Calculations on rhombohedral YSc5AlN7 (R3m) with r²SCAN+D3(BJ) yield a volume of 11.3 Å³/atom. With PET-MAD-S 1.6 (machine-learned potential), we obtain for orthorhombic Y4AsBiSb2 (Cmmm) a volume of 28.9 Å³/atom.